Computed values

Compound & Symmetry & System & Functional & Volume change [%] \\
\hline
Cu$_{2}$In$_{3}$Sn & Amm2 & at 1.5 GPa & r2SCAN & -2.430 \\
ordered Ga$_{0.75}$Al$_{0.25}$N & P3m1 & at 5 GPa & PBEsol & -2.433 \\
KGeAsCl2 & P-6m2 & at 4.5 GPa & PBE & -12.55 \\
PbTe$_{2}$Zn & I4/mcm & at 4 GPa & PBE & -7.902 \\
AlSbO4 & P3121 & at 3 GPa & PBE & -11.14 \\
PtSeTe & P3m1 & at 2 GPa & PBE+D3(BJ) & -2.495 \\
HfTi6C7 & R-3m & at 12 GPa & PBE & -4.373 \\
SrPbTi2O6 & I-42m & at 4 GPa & PBEsol & -2.034 \\